formula, space group, system, observed, method, remark, result
Sr2CaAg2O5, No. 71, -, -, "r2SCAN+rVV10, for the best-conducting or the mean polarisation", -, photon energy at which the interband ε2 reaches 1 for the best-conducting or the mean polarization 1.94 eV; Epl of the lowest plasmon mode (best-conducting or average polarization) 2.57 eV
Ba2MgF6, I4/mmm, -, -, r²SCAN, -, optical dielectric constant 2.42
ordered K0.5Na0.5ZnAs, No. 164, -, -, r²SCAN, -, calculated energy gap 0.92 eV
SrHg4, No. 74, -, -, r²SCAN, -, density ρ 11.00 g/cc; formation energy ΔEcp relative to the most competing phases 2 meV atom⁻¹; cohesive energy (E_coh) 1.11 eV/atom; DOS(EF) 0.43 per eV per atom
BaMgTe2, R-3m, -, -, HSE, -, calculated energy gap 2.09 eV
UOCl4, I4/m, -, -, r2SCAN+D4, -, mean atomic volume 27.1 Å³ per atom
SrRhCuGe2, No. 119, -, -, GGA-PBEsol, -, mean atomic volume 18.4 Å³ per atom
NaThTeF3, No. 156, -, -, r²SCAN, -, net magnetic moment μ 0.00 μ_B/atom
CaSiB, No. 194, -, -, r²SCAN, -, formation energy -0.43 eV/atom
CaMgIn, P-62m, -, -, r²SCAN, -, mean atomic volume 27.4 Å³ per atom
LiBi, No. 62, -, -, "r2SCAN+rVV10, from the Fermi surface", -, average plasma frequency 5.45 eV
rutile MgF2, -, temperature: 300, -, r²SCAN, -, "highest principal lattice thermal conductivity (LTC) at 300 K from an r2SCAN phonon BTE calculation 29.60 W m-1 K-1; minimum over directions of the r2SCAN lattice thermal conductivity (LTC) at 300 K 18.67 W m-1 K-1; maximum-to-minimum directional phonon thermal conductivity ratio at 300 K from the r²SCAN functional 1.6; lattice contribution to the thermal conductivity at 300 K (directional average, single isotope per element, r2SCAN + BTE) 22.66 W m-1 K-1; average phonon broadening relative to mode frequency at 300 K from the BTE with the r2SCAN functional 1.2 %; mean free path above which phonons carry half of the heat at 300 K (Boltzmann transport, r²SCAN) 15.5 nm"
Pd2TeSe6, R-3, "wavelength: 633, thickness: 10", -, "r2SCAN, from the optical spectrum", -, free-carrier plasma frequency ωp 5.10 eV
Na24BeTe7F12, No. 215, -, -, "r2SCAN, at 300 K with vibrations", -, r2SCAN volume at 300 K including vibrational effects 19.39 Å³ per atom
Sc3CS2, No. 166, -, -, r²SCAN, -, density ρ 3.59 g/cc; formation energy ΔEcp relative to the most competing phases 54 meV atom⁻¹; DOS(EF) 0.39 per eV per atom
PbNi(CN)4, No. 13, -, -, r2SCAN+rVV10, -, wavenumber of the lowest optical phonon at the Γ point 26 1/cm; highest zone-centre vibrational frequency including the LO shift 2217 1/cm
YbCoIn5, No. 123, -, -, r²SCAN, -, net magnetic moment μ 0.00 μ_B/atom
Cs7GaP8O24, No. 1, -, -, r2SCAN+rVV10, -, density ρ 3.81 g/cc; formation energy ΔEcp relative to the most competing phases 52 meV atom⁻¹; cohesive energy (E_coh) 5.04 eV/atom
Na2MgGeO4, I-4, -, -, r²SCAN, -, "calculated smallest direct band-gap energy Eg,dir 4.29 eV"
TlCN, No. 160, -, "TlCN (CsCl type, Pm-3m): density 5.96 g/cm³", r²SCAN, -, density ρ 6.29 g/cc; formation energy ΔEcp relative to the most competing phases 374 meV atom⁻¹; cohesive energy (E_coh) 4.46 eV/atom
ordered Cd0.5Zn0.5GeO3, No. 146, "temperature: 300, carriers: electrons, doping: 19", -, r²SCAN, -, AMSET input high-frequency relative permittivity 4.1; εs (AMSET input) 14.3; effective polar optical phonon energy 61 meV; longitudinal (P-wave) modulus fed into AMSET 237 GPa
TlSbF6, R-3m, -, -, r2SCAN+rVV10, -, net magnetic moment μ 0.00 μ_B/atom
AlSiS, No. 166, -, -, "a calculation of effective masses (r2SCAN on HSE06+D3's structure, without spin-orbit coupling)", or more, mh* along the heaviest direction 50 m0
CsHICl, No. 57, -, -, r2SCAN+rVV10, -, "calculated smallest direct band-gap energy Eg,dir 4.49 eV"